Calculated properties

amorphous In-Ga-Zn oxide (In:Ga:Zn = 2:1:3), hydroxyl's O at interstitial H (charge +1) by LAK with a full core hole on r²SCAN geometries (remark: such values missed their lab check; a learned potential made the glass; some sites include a lasting rearrangement of the glass) -> O K-edge onset (σ = 0.25 Mb, 1 eV broadening, calibrated to expt. ZnO peak, avg. of 29 sites) 533.45 eV, minimum O K-edge absorption onset over 29 sites (cross-section threshold 0.25 Mb, 1 eV broadening, calibrated to the measured ZnO peak) 532.73 eV, onset energy E_onset of the O K absorption edge at 0.25 Mb (largest of 29 site values, 1 eV broadening, calibrated against the measured ZnO peak) 534.18 eV, 1σ(E_onset) for O K-edge absorption over 29 sites 0.34 eV, O K-edge absorption onset averaged over the 8 sites bonded to 2 In and 1 Zn (0.25 Mb threshold, 1 eV broadening, calibrated to the measured ZnO peak) 533.27 eV, photon energy at which the O K-edge absorption cross-section rises to 0.25 Mb (mean of the 3 sites where the absorber is bonded to 3 In, 1 eV broadening, calibrated on the experimental ZnO peak) 533.36 eV
amorphous oxide with a metal composition of In:Ga:Zn = 1:4:1, O atom (neighbours Ga at 1.84 Å (which has 5 O), Ga at 1.89 Å (5 O), Ga at 2.01 Å (6 O)), defect-free, quenched sample 3, 1 eV broadening, energy scale calibrated to ZnO's measured peak by LAK with a full core hole on r²SCAN geometries (remark: such values missed their lab check; a learned potential made the glass) -> O K-edge onset energy (σ = 0.25 Mb) 532.65 eV, centroid energy of the O K-edge absorption spectrum between 528 and 548 eV 538.94 eV, location of the 1st of 3 maxima in the O K-edge absorption cross-section 535.2 eV, energy position of oxygen K-edge XANES peak 2 of 3 538.1 eV, position of the 3rd of 3 oxygen K-edge X-ray absorption peaks 539.9 eV
amorphous oxide with a metal composition of In:Ga:Zn = 1:1:2, O atom (neighbours Ga at 1.83 Å (which has 4 O), Zn at 1.92 Å (4 O), Zn at 1.92 Å (4 O); 3.45 Å from the defect) at an O vacancy (charge +2; the missing O was bonded to 4 Zn; nearest metals Zn at 2.2 Å, Zn at 2.5 Å, Zn at 2.6 Å, Ga at 3.3 Å and Ga at 3.6 Å), 1 eV broadening, energy scale calibrated to ZnO's measured peak by r²SCAN with a full core hole (remark: such values missed their lab check; a learned potential made the glass) -> O K-edge onset energy (σ = 0.25 Mb) 532.18 eV, centroid energy of the O K-edge absorption spectrum between 528 and 548 eV 538.66 eV, location of the 1st of 2 maxima in the O K-edge absorption cross-section 534.9 eV, energy position of oxygen K-edge XANES peak 2 of 2 547.0 eV
amorphous Ga-Zn oxide (Ga:Zn = 5:1), O atom (of a hydroxyl; neighbours Ga at 2.06 Å (which has 6 O), Zn at 2.07 Å (4 O), Ga at 2.25 Å (5 O); H at 0.971 Å; 0.97 Å from the defect) at interstitial H (charge +1; as a hydroxyl; nearest metals Ga at 2.3 Å, Zn at 2.3 Å, Ga at 2.6 Å, Ga at 2.7 Å and Ga at 2.8 Å), 1 eV broadening, energy scale calibrated to ZnO's measured peak by LAK with a full core hole on r²SCAN geometries (remark: such values missed their lab check; a learned potential made the glass; includes a lasting rearrangement of the glass) -> O K-edge onset energy (σ = 0.25 Mb) 533.43 eV, centroid energy of the O K-edge absorption spectrum between 528 and 548 eV 539.28 eV, location of the 1st of 2 maxima in the O K-edge absorption cross-section 535.6 eV, energy position of oxygen K-edge XANES peak 2 of 2 540.3 eV
amorphous oxide with a metal composition of In:Ga:Zn = 2:3:1, O atom (of a hydroxyl; neighbours Ga at 2.00 Å (which has 4 O), In at 2.28 Å (5 O), Zn at 2.37 Å (5 O); H at 0.974 Å; 0.97 Å from the defect) at interstitial H (charge +1; as a hydroxyl; nearest metals Ga at 2.4 Å, Zn at 2.8 Å, In at 2.8 Å, In at 3.4 Å and In at 3.5 Å), 1 eV broadening, energy scale calibrated to ZnO's measured peak by r²SCAN with a full core hole (remark: such values missed their lab check; a learned potential made the glass) -> O K-edge onset energy (σ = 0.25 Mb) 533.65 eV, centroid energy of the O K-edge absorption spectrum between 528 and 548 eV 539.09 eV, photon energy hν of the single maximum in the O K-edge photoabsorption cross-section 535.9 eV
amorphous oxide with a metal composition of In:Ga:Zn = 2:1:1, O atom (neighbours Ga at 1.85 Å (which has 3 O), Zn at 1.93 Å (5 O), In at 2.07 Å (5 O); 2.33 Å from the defect) at an O vacancy (charge 0; the missing O was bonded to 1 In and 2 Ga; nearest metals Ga at 1.1 Å, Ga at 1.7 Å, In at 2.6 Å, In at 3.0 Å and Zn at 3.3 Å), 1 eV broadening, energy scale calibrated to ZnO's measured peak by r²SCAN with half a core hole (remark: such values missed their lab check; a learned potential made the glass) -> O K-edge onset energy (σ = 0.25 Mb) 530.71 eV, centroid energy of the O K-edge absorption spectrum between 528 and 548 eV 539.05 eV, location of the 1st of 5 maxima in the O K-edge absorption cross-section 531.5 eV, energy position of oxygen K-edge XANES peak 2 of 5 534.7 eV, position of the 3rd of 5 oxygen K-edge X-ray absorption peaks 536.9 eV, energy position of peak 4 of 5 in the O K-edge X-ray absorption near-edge structure 539.2 eV
amorphous In-Ga oxide (In:Ga = 1:1), O atom (neighbours Ga at 1.84 Å (which has 4 O), In at 2.08 Å (5 O), In at 2.14 Å (5 O); 3.66 Å from the defect) at an O vacancy (charge +2; the missing O was bonded to 1 In and 2 Ga; nearest metals Ga at 1.7 Å, Ga at 1.8 Å, In at 2.1 Å, Ga at 2.9 Å and Ga at 3.2 Å), 1 eV broadening, energy scale calibrated to ZnO's measured peak by r²SCAN with a full core hole (remark: such values missed their lab check; a learned potential made the glass; includes a lasting rearrangement of the glass) -> O K-edge onset energy (σ = 0.25 Mb) 532.02 eV, centroid energy of the O K-edge absorption spectrum between 528 and 548 eV 538.45 eV, location of the 1st of 3 maxima in the O K-edge absorption cross-section 533.5 eV, energy position of oxygen K-edge XANES peak 2 of 3 536.1 eV, position of the 3rd of 3 oxygen K-edge X-ray absorption peaks 539.9 eV
InGaZnO4 (amorphous, low density, 5.53 g/cm³), O atom (of a hydroxyl; neighbours Zn at 2.03 Å (which has 4 O), Zn at 2.05 Å (4 O), In at 2.47 Å (6 O); H at 0.968 Å; 0.97 Å from the defect) at interstitial H (charge +1; as a hydroxyl; nearest metals Zn at 2.5 Å, Zn at 2.5 Å, In at 2.8 Å, Zn at 3.4 Å and In at 3.5 Å), 1 eV broadening, energy scale calibrated to ZnO's measured peak by LAK with a full core hole on r²SCAN geometries (remark: such values missed their lab check; a learned potential made the glass) -> O K-edge onset energy (σ = 0.25 Mb) 532.57 eV, centroid energy of the O K-edge absorption spectrum between 528 and 548 eV 538.78 eV, location of the 1st of 3 maxima in the O K-edge absorption cross-section 535.2 eV, energy position of oxygen K-edge XANES peak 2 of 3 539.0 eV, position of the 3rd of 3 oxygen K-edge X-ray absorption peaks 545.3 eV